DFT results

DD-PBE0 on HSE06 geometries predicts that Li on Zn's site in InGaZnO4 (P2/m) (Ga and Zn ordered in rows, charge 0, spin 1/2, about C1 symmetry, nucleus: Zn with 4 O at 1.97 to 2.03 Å, 2.03 Å from the atom with the most spin) (remark: the isotropic part lacks core polarization) has a ⁶⁷Zn isotropic hyperfine interaction A<sub>iso</sub> of -13.8 MHz and an axial hyperfine parameter b(⁶⁷Zn) (where A∥ = a + 2b) of -0.76 MHz.

DD-PBE0 on HSE06 geometries gives Sb replacing Zn (Sb<sub>Zn</sub>) in ZnO (charge +2, spin 1/2, about C3v symmetry, nucleus: Zn with 4 O at 1.93 to 2.08 Å, 3.35 Å from the atom with the most spin, mean of 6 alike) (remark: this charge is never the stable one; the isotropic part lacks core polarization) a ⁶⁷Zn isotropic hyperfine interaction A<sub>iso</sub> of 2.24 MHz and an axial hyperfine parameter b(⁶⁷Zn) (where A∥ = a + 2b) of 0.38 MHz.